Simulation summary

[r2SCAN] Rh5Pt2 (space group No. 139): elastic shear modulus = 127 GPa, Young's modulus = 330 GPa, transverse contraction ratio = 0.30, density ρ = 15.1 g/cm3, bulk modulus under hydrostatic loading = 280 GPa, elastic anisotropy (universal index) = 0.18
[r2SCAN] Li3Ni3Sn2 (space group No. 160), 119Sn Mössbauer parameters: average Mössbauer isomer shift (IS) referenced to CaSnO3 or SnO2 = 1.55 mm/s
[r2SCAN+rVV10] KCaInCl4 (space group No. 107): average Bader volume per K atom = 22.9 Å^3, average Bader volume per Ca atom = 12.4 Å^3, average Bader volume per In atom = 35.3 Å^3, average Bader volume per Cl atom = 35.3 Å^3
[r2SCAN] TlAg2GaS4 (space group I-4): Tl 6s orbital occupancy per atom = 1.2, normalized first moment of the occupied Tl 6s projected density of states about the VBM = -6.81 eV, Tl 6p orbital occupancy per atom = 1.4, Ag 4d orbital occupancy per atom = 9.8, normalized first moment of the occupied Ag 4d projected density of states about the VBM = -2.96 eV, Ga 4s orbital occupancy per atom = 1.0
[HSE06] Sb2(HPO3)3 (space group No. 2): calculated lowest direct bandgap = 5.33 eV, bandgap calculated with spin–orbit coupling (SOC) = 5.18 eV, calculated minimum direct band gap with spin-orbit coupling = 5.28 eV
[r2SCAN] SrMgZn (space group No. 14): Zn–Zn nearest-neighbor distance = 2.75 Å, minimum magnesium–zinc bond distance d_min = 2.87 Å, minimum strontium–zinc bond distance d_min = 3.25 Å
[r2SCAN] Sr2MnCrN4 (space group No. 59): calculated Eg = 0.70 eV
[r2SCAN] Li2AgIrCl8 (space group P-1): abs(m_spin) on Ir (SOC) = 0.00 μB, total spin magnetic moment with spin-orbit coupling = 0.00 μB per formula unit
[r2SCAN] Ac2Fe2Si2C (space group No. 12): total magnetic moment per atom = 0.00 μB per atom
[r2SCAN] Hf2CP (space group R-3m): Im ε_inter at ħω = 0.5 eV = 5.4, Im ε_inter at ħω = 0.75 eV = 7.2, Im ε_inter at ħω = 1 eV = 8.6, Im ε_inter at ħω = 1.25 eV = 7.3, Im ε_inter at ħω = 1.5 eV = 6.6, Im ε_inter at ħω = 2 eV = 11
[r2SCAN] YbPdIn4 (space group Cmcm): volume per atom = 23.2 Å³/atom
[r2SCAN] RaCa2Y6O12 (space group No. 174): energy above the convex hull = 35 meV/atom, cohesive energy = 6.66 eV per atom, density ρ = 5.56 g/cm3, energy of formation including the spin-orbit interaction = -3.593 eV per atom
[r2SCAN] Ag2Zn2Sn (space group P4/mbm): average Bader volume per Ag atom = 19.1 Å^3, average Bader volume per Zn atom = 14.8 Å^3, average Bader volume per Sn atom = 23.2 Å^3
[r2SCAN] Bi2(SO4)3 (space group No. 167): valence-band separation Ev1 − Ev2 = 0.21 eV
[r2SCAN] Nb12P7 (space group No. 174): bare conduction-electron plasma energy Ep = 1.49 eV, lowest principal unscreened plasma frequency = 1.30 eV, lowest plasmon frequency = 21.17 eV, −ε1/ε2 at 633 nm = 0.03, absorptance averaged over the solar spectrum in the opaque limit = 39 %, luminous transmittance T_lum for a 10 nm thin film = 17 %
[r2SCAN] NiAs-type CrTe (space group P63/mmc): minimum chromium–tellurium bond distance d_min = 2.88 Å
[r2SCAN+rVV10] KTaS4 (space group No. 15): calculated lowest direct bandgap = 1.33 eV, bandgap calculated with spin–orbit coupling (SOC) = 1.13 eV
[r2SCAN] Sc2OsIr (space group Fm-3m): Sc 3d orbital occupancy per atom = 1.9, barycentre of the filled part of the Sc 3d band referenced to the Fermi energy = -2.18 eV, Os 5d orbital occupancy per atom = 7.3, barycentre of the filled part of the Os 5d band referenced to the Fermi energy = -1.71 eV, Ir 5d orbital occupancy per atom = 8.1, barycentre of the filled part of the Ir 5d band referenced to the Fermi energy = -2.56 eV
[r2SCAN] PbAl2GeO6 (space group No. 15): volume per atom = 14.1 Å³/atom
[r2SCAN] tetragonal BaWO4: valence-band separation Ev1 − Ev2 = 0.00 eV
[r2SCAN] La3Cu4P4 (space group Immm): volume per atom = 18.3 Å³/atom
[HSE06] KAcCu2Sb2 (space group P-3m1): calculated Eg = 0.00 eV
[r2SCAN] TiNiCu (space group No. 62): Ti 3d contribution to N(EF) in states per eV per Ti atom = 0.60, Ni 3d contribution to N(EF) in states per eV per Ni atom = 0.21, Cu 3d contribution to N(EF) in states per eV per Cu atom = 0.062
[r2SCAN] WMoGe4 (space group P4/mmm): reflectance at a wavelength of 450 nm = 59 %, reflectance at a wavelength of 550 nm = 56 %, reflectance at a wavelength of 633 nm = 57 %, reflectance at a wavelength of 650 nm = 58 %